Simulation summary

PET-OMAD-S (machine-learned potential) run on ZrAl6 [C2/m, No. 12], with the lattice vectors of TiAl6 finished: G_Hill = 17.88 GPa, E_VRH = 50.74 GPa, VRH Poisson's ratio = 0.419, polycrystalline longitudinal sound velocity = 5.875 km s⁻¹, transverse acoustic velocity vT in polycrystalline form = 2.192 km s⁻¹, elastic-constant Debye temperature TD = 293.1 K
GGA-PBEsol run on Cs2AgCuBr6 [I4/mmm, No. 139] finished: G_Hill = 8.53 GPa, E_VRH = 21.84 GPa, C11 = 39.68 GPa, C12 = 20.61 GPa, C13 = 5.27 GPa, C33 = 21.31 GPa